Q: What does scalar-relativistic r²SCAN give for an isolated pair of neutral Te and Re atoms (lowest electronic state found, positive if the Re end is positive)?
A: The dipole moment μ at an interatomic distance of 0.4 Å is 2.02 D, the dipole moment μ at an interatomic distance of 0.45 Å is 2.12 D, the dipole moment μ at an interatomic distance of 0.5 Å is 4.04 D, the dipole moment μ at an interatomic distance of 0.6 Å is -0.79 D, the dipole moment μ at an interatomic distance of 0.7 Å is -4.14 D and the dipole moment μ at an interatomic distance of 0.8 Å is -3.69 D.

Q: What does HSE06-D3(BJ)//r²SCAN+rVV10 give for p-toluidine adsorbed on methylated amorphous SiO2 (a model of SiOCH), with 2.8 Si-CH3 and 1.4 OH per nm² (1.45 nm² cell) (remark: not checked against measurements; one patch of a glass that a learned potential made; the slab may have a lower form)?
A: The molecular adsorption energy, E(surface + molecule) − E(surface) − E(molecule) is -1.15 eV.

Q: What does PBEsol give for a Taᵢ center in ditantalum silicide [I4/mcm, No. 140] (remark: not checked against measurements; its lowest form is Ta on Si's site plus Si interstitial)?
A: The effective defect formation energy in the stoichiometric compound at 300 °C is 7.12 eV and the pair binding energy (energy cost of separating the pair) for Ta on Si's site and Si interstitial is 1.32 eV.

Q: What does r²SCAN give for YRhB4 [Pbam] (r2SCAN structure, axes c < a < b)?
A: The specific Sharvin conductance, (111) plane is 0.261 ×10¹⁵ S/m².